r²SCAN run on tetragonal Ag₂MgSn [P4/mmm] (remark: doubtful) finished: mean Fermi velocity ⟨v_F⟩ = 10.91 10⁵ m/s
PBEsol+D3 run on orthorhombic CaGe [Cmcm], (001) in-plane biaxial strain of +3% (remark: doubtful) finished: mean Fermi velocity ⟨v_F⟩ = 3.761 10⁵ m/s